formula & system & theory & remark & Ga 1s binding energy shift in the initial-state approximation, relative to the Ga mean in the pristine film [eV] & initial-state chemical shift of the Ga 1s XPS binding energy from the same atom's defect-free value [eV] \\
\hline
amorphous Ga-Zn-O with Ga:Zn = 5:1 & Ga atom (bonded to 5 O; 3.11 Å from the defect) at interstitial H (charge -1; as a hydroxyl; nearest metals Ga at 2.3 Å, Zn at 2.8 Å, Ga at 3.0 Å, Ga at 3.1 Å and Ga at 3.1 Å) & DFT (r2SCAN) & not checked against measurements; a learned potential made the glass; metals trap two of the electrons, and in HSE06 such forms are almost never as stable as charge +1; without the cell's charged background, about 0.2 eV higher per unit of positive charge; with the core hole its sign may differ & -0.15 & 0.00 \\
In-Ga-Zn oxide (amorphous, 3:2:1 metal atomic ratio) & Ga atom (bonded to 4 O; 3.22 Å from the defect) at interstitial H (charge -1; as H on metal; nearest metals In at 1.7 Å, Zn at 2.8 Å, In at 3.1 Å, Ga at 3.2 Å and Ga at 3.2 Å) & DFT (r2SCAN) & not checked against measurements; a learned potential made the glass; usually not the lowest form at this charge; without the cell's charged background, about 0.2 eV higher per unit of positive charge; with the core hole its sign may differ & -0.06 & -0.02 \\